First-principles data

Calculations on a freestanding sheet of chromium silicon telluride (R3̄) (1L) with DFT (LDA) yield an electron affinity of 4.6 eV.
With DFT-PBEsol, we obtain for NiTiGe₂(100) surface (Pmn2₁) (5.8 Å thin film) a mean NN distance of 2.477 Å, a slab thickness between the outermost nuclei of 4.313 Å and a smallest interatomic separation of 2.344 Å.
Calculations on Co substituting for Ni (site 1 of 2) in Li3Ti2Ni2O8 (C2/m) (1 in 4) with DFT (LDA) yield a cell length a of 9.832 Å, a cell parameter along the b axis of 5.768 Å, a unit-cell parameter c of 5.780 Å, an average bond length at the dopant site (6 nearest neighbors) of 1.889 Å and a change in average atomic volume of -0.490 %.
With DFT-PBEsol, we obtain for Cu₃Co₂(001) surface (Immm) (6.1 Å thin film) a N(E) within ~0.2 eV of EF of 0.862 states/eV per atom, a spin polarization P close to the Fermi level of -61.10 % and a largest local spin magnetic moment μ_spin of 1.674 μB.
Calculations on a freestanding sheet of Sn₃S₂Te₄ with WC yield a calculated bandgap energy of 0.0 eV.
Calculations on PdPtSi₂ (Pmn2₁) with WC yield a N(E) within ~0.2 eV of EF of 0.230 states/eV per atom.
Calculations on VNb₃O₈ (Immm) with LAK (remark: doubtful: it includes the strain energy of another functional's geometry) yield an E_form of -2.8 eV per atom.
Calculations on Zr replacing Ti in Al₃Mo₃Ti (R3) (sublattice concentration 1/5) with optB88-vdW (remark: doubtful: it includes the strain energy of another functional's geometry) yield a substitution energy of 0.5 eV.
With DFT (LDA), we obtain for the (11-20) surface of InAuCuSb (P3m1) (8.6 Å film) a N(E) within ~0.2 eV of EF of 0.546 states/eV per atom.
With LAK, we obtain for a freestanding sheet of Ga₂TeSe (remark: doubtful) an electron affinity of 3.3 eV.
With PET-MAD-S 1.6 (machine-learned potential), we obtain for NbTa₃ (Fm3̄m) an average volume per atom of 18 Å³/atom.
Calculations on the (11-20) surface of CdHgSSe (R3m) (6.3 Å film) with DFT (LDA) yield an electron affinity of 4.6 eV.
With MACE-MPA-0 (machine-learned potential), we obtain for neutral Ge on the Si site (site 1 of 2) in GeSi₃O₈ (C2) (24-atom cell, chemical potentials of the pure elements) a defect formation energy of 3.6 eV.
With DFT-PBEsol, we obtain for the (11-20) surface of AgInTe2 (R-3m) (8.4 Å film) a N(E) within ~0.2 eV of EF of 0.340 states/eV per atom.
With DFT-PBE, we obtain for a neutral Zn vacancy (4-fold site) in CaZn₂AsBi (P3m1) (simulation box of 30 atoms) a mean outward relaxation of the nearest neighbours around the defect of -0.241 Å and a max. displacement of host atoms of 0.377 Å.
With hybrid DFT (HSE06), we obtain for Pb₄TeS₂Se (Pmmm) (remark: doubtful: it includes the strain energy of another functional's geometry) a mixing enthalpy with respect to Pmmm Pb₄S₃Se and Pmmm Pb₄Te₃Se of 43.38 meV per atom.